Computed values

With r²SCAN-D4//PBE0-D3(BJ), we obtain for the gas-phase reaction [SrCl2]2 → 2 SrCl2 (remark: not checked against measurements) a dissociation enthalpy ΔH at 298 K of 233.7 kJ/mol. With PBE0-D3(BJ), we obtain for the gas-phase reaction [InCl3]2 → 2 InCl3 a dissociation enthalpy ΔH at 298 K of 121.0 kJ/mol and an entropy of reaction at 298 K and 1 bar of 167 J/(mol K). Calculations on the gas-phase reaction [LuI3]2 → 2 LuI3 with PBE0-D3(BJ) (remark: not checked against measurements) yield a dissociation enthalpy ΔH at 298 K of 203.8 kJ/mol and an entropy of reaction at 298 K and 1 bar of 183 J/(mol K). Calculations on the gas-phase reaction [AlCl2(OMe)]2 → 2 AlCl2(OMe) with PBE0-D3(BJ) (remark: not checked against measurements) yield a dissociation enthalpy ΔH at 298 K of 287.6 kJ/mol and an entropy of reaction at 298 K and 1 bar of 212 J/(mol K). Calculations on the gas-phase reaction [ZnCl(OAc)]2 → 2 ZnCl(OAc) with ωB97M-V//PBE0-D3(BJ) (remark: not checked against measurements) yield a dissociation enthalpy ΔH at 298 K of 111.9 kJ/mol, a Gibbs free energy change of the reaction at 298 K and 1 bar of 57 kJ/mol, a Gibbs free energy change of the reaction at 500 K and 1 bar of 18 kJ/mol and a Gibbs free energy change of the reaction at 700 K and 1 bar of -21 kJ/mol. Calculations on the gas-phase reaction [Ga(OEt)3]2 → 2 Ga(OEt)3 with ωB97M(2)//PBE0-D3(BJ) (remark: not checked against measurements) yield a dissociation enthalpy ΔH at 298 K of 208.2 kJ/mol. Calculations on the gas-phase reaction [Bi(OMe)3]2 → 2 Bi(OMe)3 with ωB97M-V//PBE0-D3(BJ) (remark: not checked against measurements) yield a dissociation enthalpy ΔH at 298 K of 85.5 kJ/mol, a Gibbs free energy change of the reaction at 298 K and 1 bar of 30 kJ/mol, a Gibbs free energy change of the reaction at 500 K and 1 bar of -11 kJ/mol and a Gibbs free energy change of the reaction at 700 K and 1 bar of -53 kJ/mol. Calculations on the gas-phase reaction [BCl2(OH)]2 → 2 BCl2(OH) with PBE0-D3(BJ) (remark: not checked against measurements; the dimer is a loose pair) yield a dissociation enthalpy ΔH at 298 K of 22.8 kJ/mol and an entropy of reaction at 298 K and 1 bar of 151 J/(mol K). With ωB97M-V//PBE0-D3(BJ), we obtain for the gas-phase reaction [B(OtBu)3]2 → 2 B(OtBu)3 (remark: not checked against measurements; the dimer is a loose pair) a dissociation enthalpy ΔH at 298 K of 30.1 kJ/mol, a Gibbs free energy change of the reaction at 298 K and 1 bar of -27 kJ/mol, a Gibbs free energy change of the reaction at 500 K and 1 bar of -70 kJ/mol and a Gibbs free energy change of the reaction at 700 K and 1 bar of -114 kJ/mol. Calculations on the gas-phase reaction [YI3]2 → 2 YI3 with ωB97M(2)//PBE0-D3(BJ) (remark: not checked against measurements) yield a dissociation enthalpy ΔH at 298 K of 205.3 kJ/mol. Calculations on the gas-phase reaction [BCl2(OiPr)]2 → 2 BCl2(OiPr) with PBE0-D3(BJ) (remark: not checked against measurements) yield a dissociation enthalpy ΔH at 298 K of 39.6 kJ/mol and an entropy of reaction at 298 K and 1 bar of 236 J/(mol K). Calculations on the gas-phase reaction [Cu(OiPr)]2 → 2 Cu(OiPr) with ωB97M-V//PBE0-D3(BJ) (remark: not checked against measurements; unsure, as CCSD(T) disagrees) yield a dissociation enthalpy ΔH at 298 K of 217.3 kJ/mol, a Gibbs free energy change of the reaction at 298 K and 1 bar of 162 kJ/mol, a Gibbs free energy change of the reaction at 500 K and 1 bar of 122 kJ/mol and a Gibbs free energy change of the reaction at 700 K and 1 bar of 84 kJ/mol. With ωB97M-V//PBE0-D3(BJ), we obtain for the gas-phase reaction [CdI2]2 → 2 CdI2 (remark: not checked against measurements) a dissociation enthalpy ΔH at 298 K of 81.5 kJ/mol, a Gibbs free energy change of the reaction at 298 K and 1 bar of 41 kJ/mol, a Gibbs free energy change of the reaction at 500 K and 1 bar of 12 kJ/mol and a Gibbs free energy change of the reaction at 700 K and 1 bar of -18 kJ/mol. Calculations on the gas-phase reaction [CaEt2]2 → 2 CaEt2 with r²SCAN-D4//PBE0-D3(BJ) (remark: not checked against measurements) yield a dissociation enthalpy ΔH at 298 K of 246.4 kJ/mol. With r²SCAN+rVV10//PBE0-D3(BJ), we obtain for the gas-phase reaction Nb2(CH3O)10 → 2 Nb(CH3O)5 (remark: not checked against measurements) a ΔH_diss at 298 K of 145.4 kJ/mol. Calculations on the gas-phase reaction [Ge(OEt)2]2 → 2 Ge(OEt)2 with PBE0-D3(BJ) (remark: not checked against measurements) yield a dissociation enthalpy ΔH at 298 K of 105.4 kJ/mol and an entropy of reaction at 298 K and 1 bar of 200 J/(mol K). Calculations on the gas-phase reaction [TiCl4]2 → 2 TiCl4 with ωB97M(2)//PBE0-D3(BJ) (remark: not checked against measurements; the dimer is a loose pair) yield a dissociation enthalpy ΔH at 298 K of 11.1 kJ/mol. Calculations on the gas-phase reaction [GaHCl2]2 → 2 GaHCl2 with r²SCAN-D4//PBE0-D3(BJ) (remark: not checked against measurements) yield a dissociation enthalpy ΔH at 298 K of 101.6 kJ/mol. Calculations on the gas-phase reaction [ZnFCl]2 → 2 ZnFCl with CCSD(T)//PBE0-D3(BJ) (remark: not checked against measurements) yield a dissociation enthalpy ΔH at 298 K of 145.3 kJ/mol. With ωB97M-V//PBE0-D3(BJ), we obtain for the gas-phase reaction [Hf(SiH3)4]2 → 2 Hf(SiH3)4 (remark: not checked against measurements) a dissociation enthalpy ΔH at 298 K of 456.9 kJ/mol, a Gibbs free energy change of the reaction at 298 K and 1 bar of 346 kJ/mol, a Gibbs free energy change of the reaction at 500 K and 1 bar of 281 kJ/mol and a Gibbs free energy change of the reaction at 700 K and 1 bar of 220 kJ/mol. With CCSD(T)//PBE0-D3(BJ), we obtain for the gas-phase reaction [ZnHF]2 → 2 ZnHF (remark: not checked against measurements) a dissociation enthalpy ΔH at 298 K of 137.4 kJ/mol. With PBE0-D3(BJ), we obtain for the gas-phase reaction [AlMe2(OMe)]2 → 2 AlMe2(OMe) (remark: not checked against measurements) a dissociation enthalpy ΔH at 298 K of 241.3 kJ/mol and an entropy of reaction at 298 K and 1 bar of 204 J/(mol K). With optB88-vdW//PBE0-D3(BJ), we obtain for the gas-phase reaction Al2(N(CH3)2)6 → 2 Al(N(CH3)2)3 (remark: not checked against measurements) a ΔH_diss at 298 K of 188.3 kJ/mol. Calculations on the gas-phase reaction [ZrCl4]2 → 2 ZrCl4 with PBE0-D3(BJ) (remark: not checked against measurements) yield a dissociation enthalpy ΔH at 298 K of 39.1 kJ/mol and an entropy of reaction at 298 K and 1 bar of 151 J/(mol K).